First-principles data

crystal, symmetry, functional, lowest zone-centre optic mode frequency (negative when imaginary) [cm⁻¹]
Ca2MgZnN2I2, "Cmm2, orthorhombic", PET-OMat-S (machine-learned potential), 51.79
BaCa3Al2Nb2O12, "I4mm, tetragonal", GGA-PBEsol, -178.4